Simulation summary

compound & symmetry & method & result \\
\hline
Hf$_2$PZn & P2$_1$/m, No. 11 & r2SCAN & optical absorption per unit volume of a small spherical particle in water between 400 and 700 nm 13 μm²/μm³; optical absorption per unit volume of a small spherical particle in water between 700 and 1350 nm 5.9 μm²/μm³ \\
Al$_3$PdSr$_2$ & P6$_3$/mmc, No. 194 & r2SCAN & CIELAB lightness 76; CIELAB a* 2; CIE b* -5; CIE 1976 a,b chroma 5 \\
Ca$_2$Pd$_7$Si$_4$ & Pmn2$_1$, No. 31 & r2SCAN & product of resistivity and electron mean free path along the least favourable axis 37.7 ×10⁻¹⁶ Ω m² \\
NaO$_2$Tl & R-3m, No. 166 & r2SCAN & n-type DOS effective mass 0.26 mₑ; electron effective density of states (Nc) at 300 K 3.4e+18 cm⁻³; energy difference between the first and second conduction bands 4.69 eV; m$_h$* 2.7 mₑ; density of states effective mass of holes 5.3 mₑ; N$_v$ at 300 K 3.1e+20 cm⁻³ \\
Al$_2$NbPd$_9$ & P4/mmm, No. 123 & r2SCAN & 450 nm reflectance 60 %; 550 nm reflectance 65 %; 633 nm reflectance 65 %; 650 nm reflectance 64 % \\
EuBe3O4 & P-62c & r2SCAN & Be–O nearest-neighbor distance 1.53 angstrom; Eu–O nearest-neighbor distance 2.64 angstrom \\
Ag$_4$La$_5$Sc & P4/mmm, No. 123 & r2SCAN & optical absorption per unit volume of a small spherical particle in water between 400 and 700 nm 24 μm²/μm³; optical absorption per unit volume of a small spherical particle in water between 700 and 1350 nm 6.4 μm²/μm³ \\
CoSiTi & P-62m, No. 189 & r2SCAN & mean combined spin moment of each Co atom and the polarization it induces 0.74 μ_B \\